Calculated properties

At the TASK on r2SCAN+rVV10 geometries level, 2H-MoS$_{2}$:Os (P63/mmc, [Os] = 7.7×10²⁰ cm⁻³, 4.17% of Mo sites) (bulk layered crystal, periodic array of neutral dopants, at the undoped r2SCAN+rVV10 lattice, site symmetry mm2, no spin-orbit coupling) (remark: not checked against measurements) shows an energy of the conduction valley at K relative to the valley between Γ and K (undoped host) of -0.072 eV and a change on doping in the energy of the conduction valley at K relative to the valley between Γ and K of -0.073 eV.